DFT results

Calculations on the (100) face of orthorhombic K<sub>2</sub>MgH<sub>3</sub>F (#71) (9.9 Å thick) with HSE yield a calculated minimum direct energy gap of 4.126 eV.
With HISS, we obtain for the (110) face of monoclinic Hg<sub>2</sub>As<sub>3</sub>Br (#15) (12.1 Å thick) a calculated minimum direct energy gap of 2.012 eV.
Calculations on the (001) face of orthorhombic calcium magnesium sulfide CaMgS<sub>2</sub> (#63) (10.9 Å thick) with HISS yield a calculated minimum direct energy gap of 4.793 eV.
Calculations on monoclinic ruthenium iron phosphide RuFeP<sub>4</sub> (#10) with N12 yield a calculated minimum direct energy gap of 0.495 eV.
With WC, we obtain for LiBa2CuP2 (P-6m2) a calculated minimum direct energy gap of 0.603 eV.
With HSE, we obtain for the (001) surface of Y6NiBr10 (P-1) (8.3 Å film) a calculated minimum direct energy gap of 1.372 eV.
With r²SCAN, we obtain for the (010) face of orthorhombic Pb<sub>5</sub>Se<sub>3</sub>Te<sub>2</sub> (#71) (6.3 Å thick) a calculated minimum direct energy gap of 1.290 eV.
With SCAN+rVV10, we obtain for the (010) face of monoclinic CdSiPAs (#9) (12.2 Å thick) a calculated minimum direct energy gap of 1.300 eV.
Calculations on the (100) face of tetragonal BZrN<sub>2</sub>Cl (#119) (5.9 Å thick) with DFT-LDA yield a calculated minimum direct energy gap of 1.892 eV.
With HSEsol, we obtain for Ag2TeI4 (I4/m) a calculated minimum direct energy gap of 2.436 eV.
With HSE, we obtain for the (11-20) face of rhombohedral rubidium beryllium phosphide Rb<sub>4</sub>BeP<sub>2</sub> (#166) (5.7 Å thick) a calculated minimum direct energy gap of 0.893 eV.
With GGA-PBEsol, we obtain for a slab cut parallel to the (100) plane of cesium silver bromide CsAgBr<sub>2</sub> (thickness ≈ 10 Å, Cu substituted for the outermost Ag) a calculated minimum direct energy gap of 1.990 eV.